PBE+D3 run on monoclinic Cd1 Cu2 O4 Sn1 (space group C2/m, monoclinic) finished: volume = 14.5 Å³ per atom
HSE06@PBE run on orthorhombic Al1 H3 S3 (space group P212121, orthorhombic) finished: calculated band gap = 3.77 eV
r²SCAN+rVV10 run on hexagonal Ni5 Sr1 (space group P6/mmm, hexagonal), lattice fixed to that of LaNi5 finished: density of states within about 0.2 eV of the Fermi level = 0.884 states/eV per atom, spin polarisation near the Fermi level = -70.48 %, largest spin moment on one atom = 0.567 μB
PBEsol run on rhombohedral ordered Hg0.5Zn0.5Te (space group R3m, rhombohedral), [1-100]–[0001] shear strain: +1.5% finished: energy relative to the unstrained cell = 0.345 meV/atom, shear stress = 0.237 GPa